DFT results

rev-vdW-DF2 gives the band of the bend of OH bonded to Si (the higher in wavenumber of 2 such; one mode per cell) at the reacting site before the step In-O-H* + HfCl4 → In-O-HfCl3* + HCl (earlier: InMe3 binds at O-H and loses Me as CH4, then H2O replaces the grafted group's Me with OH, releasing CH4 (twice)) on α-cristobalite SiO2(101) slab bearing 4.9 single silanols (≡Si-OH) per square nanometer of surface (1.6 nm² per periodic cell) (remark: not checked against measurements) an infrared intensity (per cell, field normal to the surface) of 10 km/mol.